monoclinic Ni5O6 (C2/m) by HSE06 hybrid DFT -> enthalpy of formation -1.27 eV per atom
monoclinic Pt3NiSi4 (P2_1/m) by r2SCAN meta-GGA -> enthalpy of formation -0.63 eV per atom
Cu3CdO4 (Pm-3n) by r2SCAN+U -> enthalpy of formation -0.88 eV per atom
Mn9Pd10Ge8 (R3m) by r2SCAN meta-GGA -> enthalpy of formation -0.40 eV per atom
trigonal Hf5Sc2RbN8 (P-3m1) by r2SCAN meta-GGA -> enthalpy of formation -1.77 eV per atom
orthorhombic Mn2O5As (Pnnm) by r2SCAN+U -> enthalpy of formation -1.84 eV per atom
triclinic In15EuTe7Se16I (P1) by r2SCAN+rVV10 -> enthalpy of formation -0.64 eV per atom
tetragonal Au7Cu (I4/mmm) by r2SCAN meta-GGA -> enthalpy of formation -0.01 eV per atom
BaLaCuH4O (Ama2) by r2SCAN meta-GGA -> enthalpy of formation -1.11 eV per atom
tetragonal Re2W3Ta2Sc2 (I4mm) by r2SCAN+rVV10 -> enthalpy of formation 0.02 eV per atom
monoclinic Sn4Ag3Li5O12 (C2/m) by r2SCAN+rVV10 -> enthalpy of formation -1.73 eV per atom
monoclinic Sn6AlBiO16 (Cm) by r2SCAN meta-GGA -> enthalpy of formation -1.85 eV per atom
RhPd3Si2 (Pmc21) by r2SCAN meta-GGA -> enthalpy of formation -0.73 eV per atom
Y2Mn3Te3O18 (R-3c) by r2SCAN+rVV10 -> enthalpy of formation -2.00 eV per atom
triclinic W6AgLa6Ca2Ba6O36 (P-1) by r2SCAN+U+rVV10 -> enthalpy of formation -3.04 eV per atom
tetragonal Fe6MoSb4 (I4/mmm) by r2SCAN meta-GGA -> enthalpy of formation 0.23 eV per atom
tetragonal AlCu8Pt16Lu7 (P4/mmm) by r2SCAN meta-GGA -> enthalpy of formation -0.90 eV per atom
hexagonal RbLaO4C (P-6m2) by r2SCAN meta-GGA -> enthalpy of formation -2.49 eV per atom
tetragonal PaLaO4 (I4_1/amd) by DFT (PBEsol) -> enthalpy of formation -3.74 eV per atom
monoclinic Bi3O10N2 (P2) by optB86b-vdW -> enthalpy of formation -0.88 eV per atom
NbSi (Cmcm) by r2SCAN meta-GGA -> enthalpy of formation -0.61 eV per atom
CsPt4Sn4 (P4/mmm), no spin by r2SCAN meta-GGA -> enthalpy of formation -0.29 eV per atom
Ni4H3 (I4/mmm) by r2SCAN meta-GGA -> enthalpy of formation 0.02 eV per atom
LTT NiLa2O4 by r2SCAN meta-GGA -> enthalpy of formation -2.97 eV per atom
LaN (F-43m) by r2SCAN meta-GGA -> enthalpy of formation -1.45 eV per atom; vs measured: LaN (NaCl type, Fm-3m): formation enthalpy = -72 kcal/mol
orthorhombic InRb3Sb2 (Ibam) by r2SCAN+rVV10 -> enthalpy of formation -0.56 eV per atom
tetragonal AlMnSi (I4mm) by r2SCAN meta-GGA -> enthalpy of formation -0.29 eV per atom
Rh2GaAl (Fm-3m) by r2SCAN meta-GGA -> enthalpy of formation -0.94 eV per atom
cubic Zr2Sc6N7 (Fm-3m) by r2SCAN meta-GGA -> enthalpy of formation -2.01 eV per atom
tetragonal AgAc6S4 (I4/mmm) by r2SCAN+rVV10 -> enthalpy of formation -1.68 eV per atom
triclinic RhTa2F12·2H2O (P-1) by r2SCAN+rVV10 -> enthalpy of formation -2.53 eV per atom
hexagonal Ni2LiSbTe2 (P6_3/mmc) by r2SCAN meta-GGA -> enthalpy of formation -0.42 eV per atom